{"formula": "CaF2", "sg": "I4_1/amd", "experimental value": "CaF2 (Fm-3m): bulk modulus = 82.71 GPa (single crystal)", "xc": "r2SCAN", "incompressibility [GPa]": 58}
{"formula": "Cd4Li3S8V", "sg": "P-4", "xc": "r2SCAN", "volume [Å³/atom]": 23.0}
{"formula": "MnSe4Zr2", "sg": "C2/m", "xc": "r2SCAN", "theoretical density [g/cm^3]": 5.89, "energy above the lowest-energy combination of other phases [meV atom⁻¹]": 11, "cohesive energy per atom [eV atom⁻¹]": 4.92, "DOS at the Fermi level [per eV per atom]": 0.30}
{"formula": "At4CsRb2Tl", "sg": "P4/mmm", "xc": "r2SCAN+rVV10", "volume [Å³/atom]": 44.4}